| Compound | Symmetry | Theory | Result |
|---|---|---|---|
| tetragonal AuPt4La2P3 | P-4m2, No. 115 | r2SCAN meta-GGA | absorption of a small sphere in water (400 to 700 nm) 14 μm²/μm³; absorption of a small sphere in water (700 to 1350 nm) 7.8 μm²/μm³ |
| orthorhombic HfYGe4 | Amm2, No. 38 | r2SCAN meta-GGA | states at Fermi level with spin-orbit coupling 0.25 per eV per atom |